Crystal & Symmetry & Case & Theory & Result \\
\hline
C$_2$N$_2$Te$_2$ & P2$_1$2$_1$2$_1$ & - & HSE06+D3 & longest distance from C to its first shell of neighbours 1.160 Å \\
C$_4$H$_8$N$_{10}$O$_8$ & P$\bar{1}$ & pressure: 1 GPa & r2SCAN+D3(BJ) & longest distance from C to its first shell of neighbours 1.444 Å; change in volume -4.342 % \\
C4H4GaI3N2 & P-1 & - & r2SCAN+D3(BJ) & longest distance from C to its first shell of neighbours 1.083 Å \\
C$_8$H$_{12}$N$_4$ & P$\bar{1}$ & -1.2% [001] uniaxial strain & HSE06+D3 & longest distance from C to its first shell of neighbours 1.528 Å \\
C$_6$H$_{14}$N$_4$O$_6$ & P2$_1$/c & +4.5% (100) biaxial strain & HSE06+D3 & longest distance from C to its first shell of neighbours 1.340 Å; strain normal to the (100) plane -5.280 % \\
C$_{12}$H$_{14}$N$_4$O$_2$ & P2$_1$/c & pressure: 4.5 GPa & HSE06+D3 & longest distance from C to its first shell of neighbours 1.443 Å; change in volume -16.22 % \\
CBr$_2$Se$_4$ & Pna2$_1$ & - & r2SCAN+D3(BJ) & longest distance from C to its first shell of neighbours 1.854 Å \\
Ge10SiC & Cm & at 1 GPa & r2SCAN meta-GGA & longest distance from C to its first shell of neighbours 2.210 Å; change in volume -1.211 % \\
CO2 & Pbcn & at 4 GPa & HSE06+D3 & longest distance from C to its first shell of neighbours 1.160 Å; change in volume -22.74 % \\
ZrV2C & Cmcm & -2.4% biaxial strain in the (010) plane & r2SCAN meta-GGA & longest distance from C to its first shell of neighbours 2.678 Å; strain normal to the (010) plane 1.976 % \\
C$_{26}$H$_{26}$S$_2$ & P$\bar{1}$ & pressure: 4 GPa & r2SCAN+D3(BJ) & longest distance from C to its first shell of neighbours 1.493 Å; change in volume -16.84 % \\
W$_6$Si$_3$C$_2$N & P2 & +0.5% (001) biaxial strain & r2SCAN meta-GGA & longest distance from C to its first shell of neighbours 2.198 Å \\
C6FI2N3O6 & C2 & at 1 GPa & HSE06+D3 & longest distance from C to its first shell of neighbours 1.473 Å; change in volume -9.870 % \\
GeSiCSn & I2$_1$2$_1$2$_1$ & +2% [010] uniaxial strain & HSE06 hybrid DFT & longest distance from C to its first shell of neighbours 1.932 Å; mean transverse strain -0.537 % \\
C$_4$H$_5$F$_3$O$_3$ & P$\bar{1}$ & pressure: 6 GPa & HSE06+D3 & longest distance from C to its first shell of neighbours 1.522 Å; change in volume -19.01 % \\
C$_3$H$_5$NTe$_2$ & P$\bar{1}$ & - & HSE06+D3 & longest distance from C to its first shell of neighbours 1.307 Å \\
C4H12Si & Pnma & at 6 GPa & HSE06+D3 & longest distance from C to its first shell of neighbours 1.086 Å; change in volume -26.52 % \\
C$_2$H$_6$N$_{10}$S$_2$ & P$\bar{1}$ & +1% (001) biaxial strain & HSE06+D3 & longest distance from C to its first shell of neighbours 1.446 Å; strain normal to the (001) plane -0.528 % \\
CTe2 & Pbcn & at 0.5 GPa & r2SCAN+D3(BJ) & longest distance from C to its first shell of neighbours 1.904 Å; change in volume -5.992 % \\
C$_2$H$_7$N$_3$O$_2$ & P$\bar{1}$ & -2.4% (010) biaxial strain & HSE06+D3 & longest distance from C to its first shell of neighbours 1.095 Å; strain normal to the (010) plane 2.336 % \\
Si2CP4 & Aea2 & - & HSE06 hybrid DFT & longest distance from C to its first shell of neighbours 1.626 Å \\
C6F8O4 & P-1 & at 6 GPa & rVV10 & longest distance from C to its first shell of neighbours 1.471 Å; change in volume -19.10 % \\
C10H18Br2N4S2Sn & P-1 & at 1 GPa & r2SCAN+D3(BJ) & longest distance from C to its first shell of neighbours 1.349 Å; change in volume -6.710 % \\
Al4CO4 & Cmc21 & +1.5% uniaxial strain along [001] & r2SCAN meta-GGA & longest distance from C to its first shell of neighbours 1.958 Å; mean transverse strain -0.433 % \\